First-principles data

bilayer of BiTeCl (Cl-Bi-Te from the bottom) on BiTeCl (Te-Bi-Cl from the bottom) sliding from AbC AcB to AbC BaC stacking, anion positions in capital letters, lowest atomic plane first / HSE06-D3(BJ) on r2SCAN+rVV10 geometries (remark: not checked against measurements) / change in the potential step ΔV = V(vacuum above) − V(vacuum below): 123.3 mV / 2D ferroelectric polarization (half the magnitude of the out-of-plane dipole change per area on switching): 0.546 pC/m
monoclinic HfO2 (P21/c), Ti on Hf's site next to interstitial N, net spin 0 μB at charge -1 and 1 μB at charge -2, in a metastable form at charge -1 / DD-r2SCAN (remark: one charge is never the lowest (negative U); the host also self-traps holes; such values missed their lab check) / classical (Franck-Condon) emission energy for radiative hole capture at charge -2: 3.38 eV / vertical optical ionization energy, hole to the valence band, initial charge state -1: 5.34 eV
amorphous In-Ga-Zn oxide (In:Ga:Zn = 3:1:2), Zn atom (bonded to 4 O; 1.83 Å from the defect) at an O vacancy (charge +2; the missing O was bonded to 1 In, 1 Ga and 1 Zn; nearest metals Zn at 1.8 Å, Ga at 2.0 Å, In at 2.6 Å, In at 3.3 Å and In at 3.4 Å) / HSE06 on r2SCAN geometries (remark: such values missed their lab check; a learned potential made the glass; the structure isn't a minimum in HSE06) / ⁶⁷Zn NQCC (C_Q): 14.2 MHz
rock salt AlN with Be on 4.17% of the cation sites and Ge on 4.17% of the cation sites, stress-free, one quasi-random Al44Be2Ge2N48 cell / r2SCAN+rVV10 / ECN of Al: 6.0 / average length of bonds to Al: 2.016 Å / ECN of Ge: 5.9 / average length of bonds to Ge: 1.999 Å / ECN of Be: 3.4 / average length of bonds to Be: 1.815 Å
amorphous In-Ga-Zn oxide (In:Ga:Zn = 2:3:1), O atom (bonded to 2 In and 1 Ga at 1.78 to 2.18 Å), defect-free, quenched sample 5 / HSE06 on r2SCAN geometries (remark: such values missed their lab check; a learned potential made the glass) / electric quadrupole coupling constant C_Q of the O-17 nucleus: 5.50 MHz
amorphous GeSe2 network, reaction Ge-Se + HF → Ge-F + H-Se of one molecule with one Ge-Se bond, single 2.56 Å bond picked for low TS energy, attacked Ge 2-fold coordinated by Se, leaving Se 2-fold coordinated by Ge, bond angle at that Se 111° / rev-vdW-DF2 on r2SCAN+rVV10 geometries (remark: barely checked against measurements; a learned potential made the glass; other bonds change too; probably about 0.2 eV too low, to judge by coupled cluster on molecules) / TS energy (relative to the isolated molecule and bare glass): 0.33 eV / ΔE‡ relative to the molecule's lowest minimum beside the bond: 0.41 eV
polar orthorhombic (Pca21) HfO2 with Al on 3.12% of the cation sites and P on 3.12% of the cation sites, stress-free, one quasi-random Hf30AlPO64 cell, uniform polarization reversal with the polar and spacer layers swapping roles / GGA-PBEsol (remark: not checked against measurements; a more distorted form of the stress-free polar phase is lower; another path to the same state is lower) / polarization switching barrier: 60.7 meV per formula unit
4H-SiC (P63mc), vanadium-on-silicon substitution adjacent to a vacancy on the silicon sublattice, 4H polytype, charge -1, spin 1, on the hexagonal site of Si and the quasi-cubic site of Si, about Cs symmetry, nucleus: C with 1 V at 1.77 Å and 2 Si at 1.84 Å, 3.41 Å from the atom with the most spin / HSE / principal ¹³C hyperfine coupling constant of smallest magnitude: 1.92 MHz / intermediate-magnitude principal value of the ¹³C hyperfine tensor: 2.49 MHz / largest-magnitude principal value of the ¹³C hyperfine tensor: 14.1 MHz / core-polarization correction to the ¹³C Fermi-contact hyperfine coupling: -4.82 MHz
bare Pt(111), reacted AlMe3 (split into CH3Al (on Pt) and 2 × CH3 (on Pt)), coverage 0.94 per nm² / r2SCAN on r2SCAN+rVV10 geometries (remark: other products may be lower) / work function Φ of the adsorbate/substrate system: 4.96 eV
adsorbate-free Re(0001) surface, ordered monolayer of the amine C10H6F17N (R-NH2 → RNH2*, R = 1H,1H,2H,2H-perfluorodecyl), 3.05 molecules per square nanometre, with 1 in the computational cell / optB88-vdW on rev-vdW-DF2 geometries (remark: not checked against measurements) / per-molecule reaction energy ΔEr (from the uncoated surface and gaseous reactant, ΔEr < 0 favorable): -2.17 eV
Si-Ge bond-breaking step in wet etching of SiGe (modeled by the Si(OH)3-Ge(GeH3)3 cluster) by liquid water, in neat water with 3 additional explicit waters, associative route / r2SCAN-D4/SMD//B3LYP-D4 (remark: this method missed its lab check; the change with temperature is unreliable; ωB97M-V's barriers for Ge and SiGe are far above those from measured etch rates) / log10(k_Eyring/s⁻¹) per bond at 80 °C in pure water: 3.5 / log10(k_Eyring/s⁻¹) per bond at 160 °C in pure water: 3.6
reaction Ru(chd)(CO)3* → Ru(chd)(CO)2* + CO* on Ru(10-15) precovered with 5.9 NH per nm², 1.69 nm² cell, chd: 1,3-cyclohexadiene / rev-vdW-DF2 (remark: this method missed its lab check on clean surfaces' barriers; the layer rearranges into a higher form than its reference, and a lower one may exist; the search may have missed a lower arrangement of the layer) / Ea,app (from the gas-phase reactant): -2.53 eV
diamond-cubic Ge (Fd-3m), Ga on Ge's site next to N on Ge's site, at the measured lattice, charge -1, spin 1/2, about C3v symmetry, nucleus: Ge with 1 N at 2.08 Å and 3 Ge at 2.50 Å, with the most spin, mean of 3 alike / HSE (remark: the cell is far too small for this state; sensitive to the k-mesh; the isotropic part lacks core polarization) / ⁷³Ge principal hyperfine coupling constant of smallest magnitude: -67.4 MHz / intermediate-magnitude principal value of the ⁷³Ge hyperfine tensor: -67.5 MHz / ⁷³Ge principal hyperfine coupling constant (largest in magnitude): -74.3 MHz
clean wurtzite ZnO(10-10), O atom (bonded to H and C, and to Zn of the surface; donating an H bond to O) of intact adsorbed EtOH, adsorbed at a surface density of 0.75 × 10¹⁴ per cm² / HSE06 ΔSCF on r2SCAN+rVV10 geometries / O 1s core-level binding energy (CLBE, from the surface's pre-adsorption vacuum level, aligned to one measured peak): 537.92 eV / binding energy offset of the oxygen 1s photoemission peak from the substrate's own peak: 2.55 eV
Ni (Fm-3m), fully relaxed (111)[-1-12] shear deformation / GGA-PBEsol (remark: past the first instability in PBEsol) / strain energy at 17.5% shear strain: 92.8 meV per atom / strain energy at 21% shear strain: 130.5 meV per atom / strain energy at 24.5% shear strain: 170.7 meV per atom / strain energy at 28% shear strain: 211.9 meV per atom / strain energy at 31.5% shear strain: 252.4 meV per atom
a rearranged form of bare monoclinic ZrO2(001), after replacing 11.2 O per nm² by 2 F each, 1.07 nm² cell / r2SCAN+rVV10 (remark: a rebuilt layer, which a real surface needn't reach) / mean Bader charge per added fluorine atom bonded to 2 Zr: -0.76 e / average F–Zr bond length of added F bonded to 2 Zr: 2.119 Å
cubic ZnTe, vacancy on the zinc sublattice, total magnetic moment 0 μB for q = 0 and 1 μB for q = -1 / r²SCAN (remark: the spin is unsure; one vibration describes it poorly; one charge would lose its carrier to a band; such barriers missed their lab check, and real ones can be far lower) / classical activation energy for electron capture at charge 0, from the CC diagram: 0.07 eV
H out-diffusion at the W(110) surface, most weakly bound atom of a 10.5 atoms/nm² H adlayer (6 per cell), the rest remaining adsorbed, from its most stable site at a depth of 2.15–4.3 Å to its most stable subsurface site within 2.15 Å of the surface / rev-vdW-DF2 (remark: not checked against measurements) / rate prefactor ν at 300 °C: 1.1e+13 s⁻¹
amorphous oxide of In and Zn in the atomic ratio 1:5, Zn atom (bonded to 4 O; to 5 O without the defect; 2.72 Å from the defect) at an O vacancy with one H 3.5 Å away (charge -1; as H on metal; the missing O was bonded to 1 In and 3 Zn; the metals nearest to the vacant site are In at 1.6 Å, Zn at 1.9 Å, Zn at 2.6 Å, Zn at 2.6 Å and Zn at 3.0 Å) / HSE06 on r2SCAN geometries (remark: such values missed their lab check; a learned potential made the glass; metals trap two of the electrons, and in HSE06 such forms are almost never as stable as charge +1; includes a lasting rearrangement of the glass) / ⁶⁷Zn NQCC (C_Q): -21.8 MHz
(01-12) facet of InF3, reaction In* + 3 F* + 2 Hdmae(g) → In vacancy + InF(dmae)2(g) + 2 HF(g) (dmae = 2-dimethylaminoethoxide) at a top In atom (originally bonded to 6 F), 1.17 nm² slab cell / r2SCAN+rVV10 (remark: this method missed its lab check on which materials etch) / overall reaction energy per removed atom: 3.69 eV
interstitial B at the coincidence interface of B20 CoSi(001) with two sheets of graphene, one solute atom per 0.77 nm², matched at 4:15 surface cells, rotated by 15°, graphene strained by 0.8% and -3% / r2SCAN+rVV10 (remark: not checked against measurements; an idealized interface, with no sites tried inside the graphene; r2SCAN probably overstates its magnetism; may not be fully relaxed; the host has moments that may be an artifact; the interface was relaxed in a higher electronic state) / E_seg at the most stable site, relative to a bulk CoSi interstitial site (negative = bound): -1.48 eV
gaseous Mo(PhEt), name: (ethylbenzene)molybdenum / G0W0@ωB97X-D3(BJ)//ωB97X-D3(BJ) (remark: not checked against measurements) / ionization energy of occupied level 7, counted from the highest, degenerate levels grouped: 11.9 eV / ionization energy of occupied level 8, counted from the highest, degenerate levels grouped: 12.2 eV / ionization energy of occupied level 9, counted from the highest, degenerate levels grouped: 12.9 eV / ionization energy of occupied level 10, counted from the highest, degenerate levels grouped: 13.3 eV / ionization energy of occupied level 11, counted from the highest, degenerate levels grouped: 13.9 eV / ionization energy of occupied level 12, counted from the highest, degenerate levels grouped: 14.3 eV
monoclinic P21/c Hf0.5Zr0.5O2 with 6.25% cation-site Er doping and 1.56% of O sites vacant for charge compensation, coherent with the (001) plane of the polar phase at -2% biaxial strain, in its own most stable orientation, one SQS supercell (Hf15Zr15Er2O63) / HSE06 on r2SCAN+rVV10 geometries (remark: not checked against measurements; 4f levels left out) / highest occupied state relative to that of the polar Pca2_1 film (anion alignment): -0.11 eV / conduction band minimum relative to that of the polar Pca21 film (aligned at the anions): 0.24 eV
the intermediate in the aqueous cleavage of the Ge-O bond of Ge(OH)3-OGe(OH)3 (a cluster model of GeO2) by OH⁻, 2 further explicit waters, etchant at 1 mol/L, associative path; at this point: adduct / ωB97M-V/SMD//B3LYP-D4 / Wiberg bond index of the Ge–O bond to the leaving group: 0.52 / IAO charge on the central Ge atom: 1.71 e / IAO-derived partial atomic charge on the O being displaced: -0.95 e